PBEsol run on WC-type niobium nitride, +1.5% biaxial strain in the (0001) plane finished: strain perpendicular to the (0001) plane = -0.522 %